Calculated properties

Task: estimate the r2SCAN+rVV10 result for OH/Cl-covered GaN(0001), 3 Cl per 4 top Ga (not dissociated, surface concentration 0.95E14 cm-2) (remark: not checked against measurements; the slab has an unscreened polarization field; at best metastable, as a reacted form is lower in r2SCAN+rVV10).
Answer: E$_{ads}$ (negative for stable adsorption) -1.59 eV

Task: estimate the RPBE//rev-vdW-DF2 result for N2O adsorbed on Ir(111) precovered with 7.8 CO per nm² (1.03 nm² cell) (remark: the same calculation in rev-vdW-DF2 missed its lab check on clean surfaces; the layer rearranges into a higher form than its reference, and a lower one may exist).
Answer: adsorption energy (negative values indicate binding) 1.12 eV and adsorption energy difference from the bare surface (positive if weaker) 0.86 eV

Q: What does r2SCAN+rVV10//rev-vdW-DF2 give for SiBr2 adsorbed on Sc/Si-terminated ScSi(010) (axes c < a < b) (remark: the same calculation in rev-vdW-DF2 missed its lab check)?
A: The adsorption energy (negative values indicate binding) is -3.65 eV and the ΔE$_{form}$ with HBr, SiH$_{4}$ and H$_{2}$ gases as the energy reference is -3.59 eV.

Task: estimate the optB88-vdW//rev-vdW-DF2 result for Al(CH$_{3}$)$_{3}$ on Al/Ni-terminated NiAl(110) with 1.2 dmap nm⁻² preadsorbed (1.64 nm² cell, dmap: 1-dimethylamino-2-propoxide) (remark: the same calculation in rev-vdW-DF2 missed its lab check on clean surfaces; the layer rearranges into a lower form than its reference; the search may have missed a lower arrangement of the layer).
Answer: adsorption energy (negative values indicate binding) -1.14 eV

Q: What does optB88-vdW//rev-vdW-DF2 give for TaCl$_{5}$ adsorbed on the CH$_{3}$-precovered Si-terminated TaSi$_{2}$(10$\bar{1}$2) surface (6.5 CH$_{3}$/nm²) (cell cross-section 1.53 nm^2) (remark: the same calculation in rev-vdW-DF2 missed its lab check on clean surfaces; the surface itself rearranges)?
A: The adsorption energy (negative values indicate binding) is -0.82 eV.

Q: What does RPBE//rev-vdW-DF2 give for Ni(CH$_{2}$CHCH$_{2}$)$_{2}$ on Ni-terminated δ-Ni$_{2}$Si(100) (b < a < c setting) with 6.7 CH$_{3}$ nm⁻² preadsorbed (cell cross-section 1.05 nm^2) (remark: the same calculation in rev-vdW-DF2 missed its lab check on clean surfaces)?
A: The adsorption energy (negative values indicate binding) is 0.28 eV.

Q: What does r2SCAN+rVV10 give for HNMe2 adsorbed on bare Ru(10-10) (coverage 1.09 per nm², intact) (remark: this method missed its lab check)?
A: The E$_{ads}$ (negative for stable adsorption) is -1.80 eV.

Q: What does HSE06-D3//r2SCAN+rVV10 give for GaEt3 adsorbed on amorphous Al2O3 with 7.2 F per nm² (not dissociated, surface concentration 0.90E14 cm-2) (remark: not checked against measurements; one small patch, and a learned potential made the glass; the surface is metastable, as it has a lower form; a bond of the surface opens)?
A: The E$_{ads}$ (negative for stable adsorption) is -1.14 eV.